compound & space group & case & method & remark & result \\
\hline
aqueous conversion of [SnCl(H2O)3]⁺ (seesaw, singlet) to [SnCl(H2O)2]⁺ (trigonal pyramidal, singlet) & - & balanced by liquid water & PBE0-D3(BJ)/SMD//B3LYP-D4 with no outer waters & not checked against measurements & standard Gibbs energy change at 25 °C 4.6 kJ mol⁻¹ \\
amorphous In-Ga-Zn oxide (In:Ga:Zn = 4:2:3) & - & Ga atom (bonded to 4 O at 1.79 to 1.88 Å), defect-free, quenched sample 2 & DFT (r2SCAN) & such values missed their lab check; a learned potential made the glass & quadrupole interaction constant C_Q of the ⁷¹Ga nucleus -18.9 MHz; quadrupole asymmetry parameter η 0.72 \\
the reaction Mo(N(CH3)2)* → Mo(CH3NCH2)* + H* on Mo(110) & - & - & rev-vdW-DF2 & this method missed its lab check & activation energy from the adsorbed reactant 0.70 eV \\
α-cristobalite SiO2(101) with 4.9 single silanols per nm² & - & C atom (in C12H34N4Zr; bonded to 3 H and C; C-C 1.52 Å) of reacted Zr(NEtMe)4 (turned into C12H34N4Zr (with H2 from the slab, on O)), coverage 0.61 per nm² & HSE06 ΔSCF on r2SCAN+rVV10 geometries & not checked against measurements; other products may be lower & core-level C 1s binding-energy shift (relative to C bonded to 3 H and C in gaseous Zr(NEtMe)4) 0.56 eV \\
clean Pt(111) & - & surface Pt atom (bonded to 9 Pt, and to Ru of the adsorbate; level with the adsorbate-free surface's top heavy atom; one of 2 alike) beside the adsorbed product of the step RuCp2 → Ru(C5H5)* + C5H5*, coverage 0.94 per nm² & PBEsol ΔSCF on r2SCAN+rVV10 geometries & its lab check passed, but had no case like this; the program warned about the relaxation's electronic state; the product may have lower forms & Pt 4f7/2 core-level binding energy (CLBE, Fermi-level reference, aligned to one measured peak) 71.29 eV; Pt 4f7/2 binding energy shift relative to the substrate peak 0.23 eV \\
fragmentation of an isolated Se(NH2)2 molecule into Se(NH2)⁻ and NH2 upon electron attachment & - & - & PBE0-D3(BJ)//ωB97X-D3(BJ) & not checked against measurements & thermodynamic threshold (T = 0 K) 1.00 eV \\
dissociative electron capture by gaseous GeCl2(PH3) to form atomic chlorine and GeCl(PH3)⁻ (a loose cluster of fragments) & - & - & PBE0-D3(BJ)//ωB97X-D3(BJ) & not checked against measurements; a ground state's spin is unsure & thermodynamic threshold (T = 0 K) 3.02 eV \\
alpha-aluminum(III) oxide & R-3c & Cu_Al center, charge 0, spin 1, about C3 symmetry, nucleus: O with 3 Al at 1.86 to 1.97 Å and 1 Cu at 2.00 Å, 2.0 Å from the atom with the most spin, mean of 3 alike & hybrid DFT (HSE06) & - & p-projected spin magnetization within the atom's PAW sphere 0.127 electrons \\
Ca + Zr system (two neutral atoms in free space) & - & lowest electronic state found, relative to the separate atoms & scalar-relativistic r2SCAN & not checked against measurements; r2SCAN's free Zr atom has a configuration that isn't the lowest in CCSD(T) & interaction energy at a separation of 1.6 Å 10.96 eV; interaction energy at a separation of 1.8 Å 4.572 eV; interaction energy at a separation of 2 Å 1.692 eV; interaction energy at a separation of 2.2 Å 0.280 eV; interaction energy at a separation of 2.4 Å -0.447 eV; interaction energy at a separation of 2.6 Å -0.794 eV \\
β-phase ZrF4(100) with a single added ZrF4 unit & - & reaction Zr* + 4 F* + 3 H(Me2amd)(g) → ZrF(Me2amd)3(g) + 3 HF(g) (Me2amd = N,N'-dimethylacetamidinate) at the added Zr atom (originally bonded to 6 F), 1.54 nm² cell & r2SCAN+rVV10 & this method missed its lab check on which materials etch & net reaction energy per atom removed 3.45 eV \\
ordered Hf0.5Zr0.5O2 & Pc & Mg_Hf center, net spin 1 μB at charge +1 and 0 μB at charge 0, in a metastable form at charge 0 & hybrid DFT (HSE06) & the same atoms are lower as another defect; from an extrapolated curve; such values missed their lab check & energy released on relaxing charge state +1 from the equilibrium geometry of charge state 0 to its own 1.26 eV; Huang–Rhys factor S for relaxation in charge state +1 from the geometry of charge state 0 32 \\
amorphous InZnO_x (In/Zn = 1/1) & - & O atom (bonded to 2 In and 2 Zn; 3.13 Å from the defect) at interstitial H (charge -1; as a hydroxyl; nearest metals Zn at 2.5 Å, Zn at 2.5 Å, Zn at 2.6 Å, In at 2.6 Å and In at 2.6 Å) & HSE06 on r2SCAN geometries & such values missed their lab check; a learned potential made the glass; metals trap two of the electrons, and in HSE06 such forms are almost never as stable as charge +1 & nuclear quadrupole coupling constant C_Q of ¹⁷O -2.81 MHz \\
gaseous Zn(C2H5)Cl & - & - & PBE0-D3(BJ) & - & Zn-C coordination bond length, from central Zn to ligand C 1.925 Å; Zn-Cl coordination bond length, from central Zn to ligand Cl 2.094 Å; partial charge on the central Zn from intrinsic atomic orbitals 1.21 e; QTAIM charge on the central Zn atom 0.91 e \\
polar orthorhombic (Pca21) ZrO2 with Y on 6.25% of the cation sites and Ta on 6.25% of the cation sites & - & stress-free, one quasi-random Zr28Y2Ta2O64 cell & DFT (PBEsol) & not checked against measurements & Hill bulk modulus, B_H 204 GPa; G_VRH 101 GPa \\
a-HfO2 slab with 6.7 surface OH per nm² & - & reaction [CH3S]* + Hf(NMe2)4 → NMe2* + [CH3S]Hf(NMe2)3 (Hf(NMe2)4 = tetrakis(dimethylamido)hafnium) at a full inhibitor layer of methanethiol (bound by MeSH + OH* → CH3S* + H2O; 3.3 per nm²), less one molecule per cell,, 1.19 nm² cell & HSE06-D3(BJ)//r2SCAN+rVV10 & not checked against measurements; one patch of a glass that a learned potential made & E(separated products) − E(separated reactants) 0.24 eV \\
low-density non-crystalline InGaZnO4 (mass density 5.53 g/cm³) & - & O atom (bonded to 3 Ga at 1.85 to 2.02 Å), defect-free, quenched sample 8 & r2SCAN with semicore states & such values missed their lab check; a learned potential made the glass & nuclear quadrupole coupling constant C_Q of ¹⁷O 5.42 MHz \\
tetragonal-phase (P4mm) PbTiO3(001) with RuO2-terminated SrRuO3(001) top and bottom contacts shorted together & - & 17 cation planes thick, ending in PbO, cubic perovskite SrRuO3 strained to fit the film, abrupt single-domain model, with Ba in place of all the outermost cations at its top interface & LDA on r2SCAN+rVV10 geometries & not checked against measurements & up-polarity energy with respect to down polarity -0.18 J m⁻² \\
H interstitial in amorphous In-Zn-O (In:Zn = 1:3) & - & 153-atom sample no. 6, Fermi level at the conduction band minimum, against ½H2 & HSE06 (relaxed in HSE06) & a learned potential made the glass; not checked against measurements; includes a lasting rearrangement of the glass & defect formation energy at the lowest-energy site (q = -1, OH beside two trapped electrons) 0.91 eV \\
polar orthorhombic (Pca21) Hf0.5Zr0.5O2 with Ta on 6.25% of the cation sites and N on 3.12% of the anion sites & - & stress-free, one quasi-random Hf15Zr15Ta2O62N2 cell & DFT (PBEsol) & not checked against measurements & a-axis lattice constant 5.237 Å; lattice parameter b 5.025 Å; lattice constant c 5.053 Å \\
gaseous BF2I & - & name: difluoroiodoborane & binary-encounter-Bethe (BEB) theory on Hartree-Fock orbitals with an ωB97M-V threshold & not checked against measurements & total ionization cross section at an incident electron energy of 100 eV 7.60 Å²; total ionization cross section at an incident electron energy of 200 eV 6.18 Å²; total ionization cross section at an incident electron energy of 500 eV 3.74 Å²; total ionization cross section at an incident electron energy of 1000 eV 2.31 Å² \\
In-Ga-Zn oxide (amorphous, 3:2:1 metal atomic ratio) & - & interstitial H (charge 0; as H on metal; nearest metals Ga at 1.8 Å, In at 2.0 Å, Zn at 2.4 Å, In at 2.5 Å and Ga at 2.8 Å) & LAK on r2SCAN geometries & not checked against measurements; a learned potential made the glass; the structure isn't a minimum in HSE06; this form is never the stable one in HSE06 & participation ratio P of the spin distribution (~170-atom cell, whole cell = 1) 0.075 \\
pseudomorphic Rh on Ir(111) & - & 2 monolayers & r2SCAN+rVV10 & - & work function (WF) 5.21 eV; shortest distance between the first layer and substrate Ir atoms 2.68 Å; net atomic charge from Bader analysis, per first-layer atom 0.09 e; magnitude of the Hirshfeld spin population N↑ − N↓ per atom in the top layer 0.42 Bohr magnetons; surface d-band center vs. E_F, top layer -1.83 eV \\
HfRe2 & P63/mmc & r2SCAN structure & HSE06 + Boltzmann transport with a constant mean free path & the same calculation in r2SCAN missed its lab check & ordinary low-field Hall coefficient R_H for B ∥ a at 295 K (negative for electrons) -1.31 ×10⁻¹⁰ m³/C; low-field ordinary Hall coefficient R_H at 295 K for B ∥ c 4.05 ×10⁻¹⁰ m³/C; low-field ordinary Hall constant at 295 K, averaged over field directions (positive if hole-like) 0.477 ×10⁻¹⁰ m³/C \\
the reaction RhF* → Rh* + F* on Rh(111) precovered with 6.0 N per nm² & - & 1.01 nm² cell & r2SCAN+rVV10//rev-vdW-DF2 & this method puts whole depositions too far uphill; the layer has a lower arrangement that the search missed; the slab's lower magnetic state isn't used & Δ_rE for separately adsorbed species 0.29 eV \\
O vacancy near the a-Al2O3/c-In2O3(001) (bixbyite) interface & - & 5.2 Å into the amorphous Al2O3 from interface 1, total charge 0, reaction: the O vacancy + H2 → 2 H on its cations & r2SCAN+rVV10 + transition-state theory with a kT/h prefactor & one path at one site in one model; not checked against measurements & decadic logarithm of the forward rate constant in 1/s, corrected for zero-point energy, at 125 °C 2.9; decadic logarithm of the forward rate constant in 1/s, corrected for zero-point energy, at 400 °C 7.2; decadic logarithm of the ZPVE-corrected rate constant of the reverse reaction in s⁻¹ at 125 °C -15.8; decadic logarithm of the ZPVE-corrected rate constant of the reverse reaction in s⁻¹ at 400 °C -3.8 \\
reaction CH2NCH* → CH2N* + CH* on Mo/Si-terminated tetragonal MoSi2(110) & - & - & harmonic transition-state theory on optB88-vdW//rev-vdW-DF2 & the same calculation in rev-vdW-DF2 missed its lab check on barriers & log10(k_1/s⁻¹), forward step, T = 200 °C 4.5; log10(k_1/s⁻¹), forward step, T = 300 °C 6.1; log10(k_1/s⁻¹), forward step, T = 400 °C 7.2; log10 of the site-normalized backward rate constant in s⁻¹ at unit coverages, 300 °C -6.0 \\
bare TiN(100) & - & inhibitor layer of 3-hexyne (bound by hexyne → C6H9* + ½ H2), 1.78 nm² cell & rev-vdW-DF2//r2SCAN+rVV10 & r2SCAN+rVV10 missed its lab check on layers' densities and losses; its electronic state is in doubt & saturation coverage θ_sat (filled until no sites remain or further molecules gain over 0.5 eV less than the first) 2.8 molecules per nm² \\
H-terminated Si(100)-(2×1) (one H per dimer atom) & - & O atom (in C5H3F6O2; bonded to H and C; donating an H bond to O) of reacted hexafluoroacetylacetone (enol) (turned into C5H3F6O2 (with H from the slab, on Si)), coverage 0.85 per nm² & HSE06 ΔSCF on r2SCAN+rVV10 geometries & not checked against measurements; other products may be lower & core-level O 1s binding-energy shift (relative to O bonded to H and C in gaseous Hhfac) -2.33 eV \\
freestanding (101)-oriented rutile TiO2 (P42/mnm) film 2 cation layers thick & - & bare & one-shot HSE06 on r2SCAN+rVV10 orbitals and geometries & not checked against measurements; one-shot gaps come out too wide in this compound; the k-mesh can miss a band edge & electron affinity E_vac − E_C (avg. of both sides) 3.51 eV; theoretical band gap E_g (counting any surface states) 4.4 eV \\
CoSi2 & Fm-3m & Mo migration by the vacancy mechanism, on Co's site, paired with a vacancy of Co & RPBE on r2SCAN geometries & not checked against measurements; a structure wasn't relaxed in its final electronic state & impurity–vacancy binding energy (positive if attractive) 0.81 eV \\
gaseous TiCl(NMe2) & - & name: chloro(dimethylamido)titanium & ωB97M-V//ωB97X-D3(BJ) & - & Ti 3d character of the vertically ionized orbital 58 %; Ti 4s character of the vertically ionized orbital 35 %; fraction of the orbital vacated by vertical ionization not spanned by the occupied free-atom shells 4 %; root-mean-square orbital radius r_rms of the electron removed by vertical ionization 1.5 Å \\
the third transition state in the aqueous cleavage of the Si-O bond of SiF3-OSiH3 (a cluster model of SiO2) by H2SO4 & - & 3 further explicit waters, etchant at 1 mol/L, its parts already together, associative path; at this point: Si-O breaks & ωB97M-V/SMD//B3LYP-D4 & - & WBI of the Si–O bond to the leaving group 0.20; IAO-derived charge of the silicon center 2.08 e; intrinsic atomic orbital (IAO) charge of the departing oxygen -0.86 e \\